First-principles data

crystal; case; theory; remark; initial-state chemical shift of the O 1s binding energy from its mean in the defect-free film [eV]; O 1s binding energy shift in the initial-state approximation, relative to the same atom without the defect [eV]
a-InGaZnO4; "O atom (bonded to 1 In, 1 Ga and 2 Zn; 3.31 Å from the defect) at interstitial H (charge +1; as a hydroxyl; nearest metals Ga at 2.3 Å, In at 2.6 Å, Ga at 2.6 Å, Zn at 2.7 Å and Ga at 2.9 Å)"; r²SCAN; "not checked against measurements; a learned potential made the glass; without the cell's charged background, about 0.2 eV higher per unit of positive charge; with the core hole its sign may differ"; 0.38; 0.37